HSE06 predicts that triclinic Hf2Ti9SbO24 (P1) has a magnetic moment per atom of 0.00 μB per atom.
r2SCAN gives rhombohedral Ba7Ta6O21 (R-3m) an enthalpy of formation of -3.27 eV/atom.
r²SCAN+rVV10 gives triclinic Si16S31 (P1) a magnetic moment per atom of 0.00 μB per atom.
r2SCAN gives cubic ScReIr6 (Fm-3m) a B_0 of 333 GPa.
r2SCAN predicts that hexagonal CsTi2W7Si18N36 (P-6m2) has a ρ_calc of 4.90 g/cm3, an energy relative to the most stable decomposition products of 33 meV/atom, a crystal binding energy relative to isolated atoms of 6.17 eV/atom and an electronic DOS g(E_F) of 0.13 per eV per atom.
r²SCAN+rVV10 gives CsPaP2 (R-3m) a magnetic moment per atom of 0.00 μB per atom.
r²SCAN+rVV10 predicts that tetragonal KLi2Ba2F7 (I4/mmm) has a magnetic moment per atom of 0.00 μB per atom.
r²SCAN+rVV10 predicts that a neutral O vacancy defect (VO) in La2Sn2O7 pyrochlore (O-rich conditions) has a ΔE_f of 4.89 eV.
PBEsol gives tetragonal CsSrRu4As4 (P4/mmm) an average volume per atom of 21.3 A^3/atom.
r²SCAN+rVV10 gives interstitial H in Ni4GeAs3 (P63/mmc) a change in total magnetization of the cell upon insertion of one H atom of 0.00 μB.
r²SCAN+rVV10 predicts that the (10-1) surface of triclinic Cs8TaNbAs2S6 (P1) (remark: about 0.4 eV more on a face of like energy) has an ionization potential (semilocal DFT) of 2.96 eV and a semilocal electron affinity χ = E_vac − E_C of 0.91 eV.
r²SCAN+rVV10 predicts that triclinic CaMg2Mn2(CN2)5 (P-1) has a ρ_calc of 2.87 g/cm3, an energy relative to the most stable decomposition products of 14 meV/atom and a crystal binding energy relative to isolated atoms of 5.62 eV/atom.